Calculated properties

HfCp2 adsorbed on Hf/N-terminated HfN(100) was studied in rev-vdW-DF2, where its shortest interfacial Hf–N bond, adsorbate Hf to surface N equals 2.20 Å, its minimum Hf-Hf bond length between adsorbate and surface equals 3.29 Å, its shortest interfacial C–Hf bond, adsorbate C to surface Hf equals 2.49 Å, its shortest interfacial H–Hf bond, adsorbate H to surface Hf equals 2.21 Å, its longest Hf-C bond length in the adsorbate equals 2.65 Å and its r$_{max}$(C–C), adsorbate-internal bonds equals 1.45 Å.